[PBEsol+DMFT] CaLaRu4P4 in No. 65: maximum PM-phase persistent d-shell moment = 0.049 μB, largest instantaneous d-shell magnetic moment = 1.433 μB, effective mass enhancement = 1.058
[PBEsol+DMFT] CoCN2 (cobalt cyanamide) in No. 194: maximum PM-phase persistent d-shell moment = 0.281 μB, largest instantaneous d-shell magnetic moment = 1.326 μB, effective mass enhancement = 1.592
[PBEsol+DMFT] Pt3Rh in No. 221: maximum PM-phase persistent d-shell moment = 0.259 μB, largest instantaneous d-shell magnetic moment = 1.302 μB, effective mass enhancement = 1.105
[PBEsol+DMFT] C11b FeAl2: maximum PM-phase persistent d-shell moment = 0.068 μB, largest instantaneous d-shell magnetic moment = 1.587 μB, effective mass enhancement = 1.308
[PBEsol+DMFT] L12 TiIr3 in No. 221: maximum PM-phase persistent d-shell moment = 0.057 μB, largest instantaneous d-shell magnetic moment = 1.565 μB, effective mass enhancement = 1.015
[PBEsol+DMFT] ZrNbPd2Ga2 in Pm: maximum PM-phase persistent d-shell moment = 0.194 μB, largest instantaneous d-shell magnetic moment = 1.763 μB, effective mass enhancement = 1.085
[PBEsol+DMFT] Ni3In2Se2 in No. 166, (11-20) plane strained biaxially by -1.5%: maximum PM-phase persistent d-shell moment = 0.081 μB, largest instantaneous d-shell magnetic moment = 0.980 μB, effective mass enhancement = 1.286
[PBEsol+DMFT] SrRuO3 in I4/mcm, +1% biaxial strain in the (110) plane: maximum PM-phase persistent d-shell moment = 1.221 μB, largest instantaneous d-shell magnetic moment = 1.858 μB, effective mass enhancement = 2.631
[PBEsol+DMFT] Ba2TiSnS6 in No. 148: maximum PM-phase persistent d-shell moment = 0.000 μB, largest instantaneous d-shell magnetic moment = 1.446 μB
[PBEsol+DMFT] WMoPt2 in No. 25: maximum PM-phase persistent d-shell moment = 0.073 μB, largest instantaneous d-shell magnetic moment = 1.738 μB, effective mass enhancement = 1.043
[PBEsol+DMFT] CrIr3 in No. 10 (remark: not the ground state): maximum PM-phase persistent d-shell moment = 1.335 μB, largest instantaneous d-shell magnetic moment = 2.446 μB, effective mass enhancement = 1.885
[PBEsol+DMFT] MoBr6 in No. 148: maximum PM-phase persistent d-shell moment = 0.090 μB, largest instantaneous d-shell magnetic moment = 1.769 μB
[PBEsol+DMFT] hexagonal Mn3Ge, -0.75% [0001] uniaxial strain: maximum PM-phase persistent d-shell moment = 3.055 μB, largest instantaneous d-shell magnetic moment = 3.349 μB
[PBEsol+DMFT] HfCo2Ga in No. 225: maximum PM-phase persistent d-shell moment = 0.406 μB, largest instantaneous d-shell magnetic moment = 1.435 μB, effective mass enhancement = 1.795
[PBEsol+DMFT] HfPtNiZn in Imm2: maximum PM-phase persistent d-shell moment = 0.106 μB, largest instantaneous d-shell magnetic moment = 0.996 μB, effective mass enhancement = 1.186
[PBEsol+DMFT] HfTi3P2 in No. 107: maximum PM-phase persistent d-shell moment = 0.158 μB, largest instantaneous d-shell magnetic moment = 1.633 μB, effective mass enhancement = 1.188